Computed values

HISS+SOC run on Rh₃Ga₂Al₂(0001) surface [R3̄m], 6.7 Å thick layer finished: theoretical band gap = 0.00 eV
HISS+SOC run on Ta₂SnO₆(110) surface [C2/m], 10.6 Å thick layer (remark: doubtful: the cells may differ in a second way, such as a distortion that only some of them made, so their differences needn't come from the stated change) finished: theoretical band gap = 4.15 eV
HISS+SOC run on RbZnP(112̄0) surface [P6̄m2], 6.1 Å thick layer finished: theoretical band gap = 1.97 eV
hybrid DFT (HSE06) run on HfO₂(100) surface [C2/m], 7.7 Å thick layer finished: theoretical band gap = 5.50 eV; vs experiment: bulk HfO2 (phase not stated): band gap 5.9 eV
HSE06+D3(BJ) run on Ga₂SeS [P2/m], sheet, layer count 2 finished: theoretical band gap = 2.60 eV
hybrid DFT (HSE06) run on TaMn₅Al₄ [P4/mmm] finished: theoretical band gap = 0.00 eV
hybrid DFT (HSE06) run on Pt4Cu5 [I4/mmm], (001) surface, 3.8 Å film finished: theoretical band gap = 0.00 eV
DFT (r2SCAN) run on Co₂In₂SnBi [Cm] finished: theoretical band gap = 0.00 eV